{"formula": "atomistic model 2 of GeO2 on the (001) surface of germanium", "case": "Ge dangling bond (backed by three Ge) (charge 0; spin moment 1 μB; at the interface; nearest its centre are Ge at 0.0 Å, Ge at 2.5 Å and Ge at 2.5 Å) in a stack", "xc": "PBEsol on HSE06 geometries", "remark": "atoms' shifts narrowly missed their lab check; one small model of the interface", "defect-induced Ge 2p BE shift in the initial-state approximation (one atom, 0.0 Å from the defect center) [eV]": -0.06, "defect-induced Ge 2p BE shift without final-state effects (one atom 2.5 Å from the defect center, lower signed value of the 2 site types there) [eV]": -0.16, "defect-induced chemical shift of the germanium 2p binding energy (initial state, one atom, higher-valued of 2 environments at 2.5 Å from the defect centre) [eV]": 0.02, "defect-induced Ge 2p BE shift in the initial-state approximation (one atom, 2.6 Å from the defect center) [eV]": -0.08, "defect-induced O 1s BE shift in the initial-state approximation (one atom, 3.2 Å from the defect center) [eV]": 0.06, "mean initial-state O 1s core-electron binding energy shift (ΔCEBE) induced by the defect on 2 atoms lying 3.6 Å from its centre [eV]": -0.07}